DFT results

We ran HSE06 + SOC on electron carriers in trirutile-type Al₂TeO₆ and found that its Seebeck coefficient at 600 K and a carrier concentration of 1e+18 cm⁻³ is -481 μV/K, its Seebeck coefficient at 600 K and a carrier concentration of 1e+19 cm⁻³ is -286 μV/K and its Seebeck coefficient at 600 K and a carrier concentration of 1e+20 cm⁻³ is -116 μV/K.
We ran r2SCAN on BaZnO₂ (space group P3₁21) and found that its average linear thermal expansion coefficient at 100 K is 5.2 10⁻⁶/K, its average linear thermal expansion coefficient at 200 K is 8.4 10⁻⁶/K, its average linear thermal expansion coefficient at 300 K is 9.8 10⁻⁶/K, its average linear thermal expansion coefficient at 400 K is 10.4 10⁻⁶/K, its average linear thermal expansion coefficient at 500 K is 10.8 10⁻⁶/K and its average linear thermal expansion coefficient at 700 K is 11.1 10⁻⁶/K.